Simulation summary

1. AlInGaBSb3As [#6]: PET-MAD-S 1.6 (machine-learned potential) mean atomic volume 25.8 Å^3/atom
2. Hf2TaSe3Te3 [#156], (0001) in-plane biaxial strain of -3%: optB88-vdW mean atomic volume 26.3 Å^3/atom
3. In3TeSeS [P3m1]: r2SCAN mean atomic volume 26.4 Å^3/atom
4. Pd3Se2 [#155], external pressure of 10 GPa: r2SCAN mean atomic volume 17.4 Å^3/atom
5. CuAl6 [#12]: r2SCAN+SOC mean atomic volume 15.2 Å^3/atom
6. Sc3Zn2Al [#164]: LDA mean atomic volume 17.5 Å^3/atom
7. CdHg3Te4 [R3m], at 0.5 GPa: Stillinger-Weber (force field) mean atomic volume 33.4 Å^3/atom
8. Ti3MoAl4 [#5]: r2SCAN mean atomic volume 15.8 Å^3/atom
9. B7P2N3Sb2 [#160]: GFN1-xTB (tight binding) mean atomic volume 10.9 Å^3/atom
10. Ba2CrSbO6 [#225], (111) in-plane biaxial strain of -0.75%: PBE0 mean atomic volume 12.8 Å^3/atom
11. Cs4Na3LiSe4 [I-42m]: PET-OMAD-S+D3(BJ) (machine-learned potential) mean atomic volume 29.4 Å^3/atom
12. Na2LiOCl [#123]: MS0 mean atomic volume 15.2 Å^3/atom